YAuAl (Pnma); DFT (r2SCAN); theoretical density 8.35 g/cm³; E_compound − E_competing phases -60 meV atom⁻¹; cohesive energy per atom 4.60 eV per atom; electronic DOS g(EF) 0.51 per eV per atom
Dy3BiO3 (C2/m); r2SCAN+rVV10, without spin-orbit coupling, averaged at 300 K, over all directions; average effective mass of holes 0.28 m₀